First-principles data

When an isolated slab with 8 metal-atom layers built from bulk P42/nmc ZrO$_2$ in the (110) orientation (indexed on a 3.6 × 3.6 × 5.2 Å cell, bare) is calculated with r²SCAN+rVV10 (remark: not checked against measurements), the energy of the crystal that it was cut from relative to the bulk monoclinic (P21/c) phase is 60.9 meV per cation.
We ran LDA on r²SCAN+rVV10 geometries on an isolated slab with 8 metal-atom layers built from bulk P42/nmc HfO$_2$ in the (100) orientation (indexed on a 3.6 × 3.6 × 5.2 Å cell, with 3 H2O taken up on each face per 37 Å² cell) (remark: not checked against measurements) and found that its energy of the crystal that it was cut from relative to the bulk monoclinic (P21/c) phase is 114.6 meV per cation.
We ran PBEsol on r²SCAN+rVV10 geometries on a free-standing (111) film of 5 cation layers cut from polar orthorhombic (Pca21) Hf0.5Zr0.5O2 (polar axis c, Hf and Zr in alternate planes, 1×2 cell, with 1 × (F⁻ added on the positive face and O replaced by F on the negative face) per 91 Å² cell) (remark: not checked against measurements) and found that its energy of the crystal that it was cut from relative to the bulk monoclinic (P21/c) phase is 55.2 meV per cation and its vacuum level at the polarization's positive face minus that at its negative face is -0.53 eV.